According to PBEsol, ZrV<sub>2</sub>CuN [P4/mmm, tetragonal] has a min. optical phonon freq. at Γ (imag. as negative) of 92.98 cm⁻¹.